Simulation summary

Q: What does r²SCAN+U give for MnAlO3 [P-1]?
A: The bulk modulus K is 211 GPa.

Task: estimate the r²SCAN+U result for BeCo2Al6O12 [R-3m].
Answer: bulk modulus K 217 GPa

Task: estimate the r2SCAN result for V2GeAs [P2_1/m, No. 11].
Answer: E_f -0.4 eV per atom

Task: estimate the r2SCAN result for a neutral O-site vacancy (VO) in CdHfO3 (cadmium hafnate) [Pnma, No. 62].
Answer: total magnetic moment difference (cell with one vacancy minus perfect cell) 0.00 μB

Task: estimate the r2SCAN result for Ag6CrCl8 [I4/mmm].
Answer: calculated smallest direct band-gap energy Eg,dir 0.83 eV

Task: estimate the r2SCAN result for BaSrHfGeO6 [F-43m, No. 216].
Answer: shear modulus μ 112 GPa and modulus of elasticity 279 GPa

Task: estimate the r2SCAN result for AgCr2As2S4 [P3m1, No. 156].
Answer: bulk modulus K 57 GPa

Q: What does r²SCAN+rVV10 give for a (100) slab of LiWIn26P26 [F-43m, No. 216] (remark: may be polar)?
A: The specific surface energy is 1.1 J/m².